Calculated properties

DFT (PBE) gives a (100) film of MgW (about 12 Å thick) a cell parameter a of 4.308 Å, a lattice constant b of 4.747 Å, an average nearest-neighbor distance ⟨dNN⟩ of 2.702 Å and an out-of-plane distance between the outermost atoms of 10.51 Å. DFT (PBE) predicts that L12 PdNi3 (Pm-3m) has a cell parameter a of 3.644 Å.